Calculated properties

r²SCAN+rVV10 gives the Cu-Au-Hg compound CuAuHg (F-43m) a modulus of rigidity of 11 GPa and a Young's modulus E of 32 GPa.
r²SCAN gives ordered Ge0.25Si0.75O2 (P3221) a modulus of rigidity of 39 GPa and a Young's modulus E of 90 GPa.
r²SCAN+rVV10 gives SnSb2 (tin antimonide) (P-3m1) a modulus of rigidity of 30 GPa and a Young's modulus E of 77 GPa.
r²SCAN predicts that PtIrO2 (platinum iridium oxide) (R-3m) has a modulus of rigidity of 60 GPa and a Young's modulus E of 165 GPa.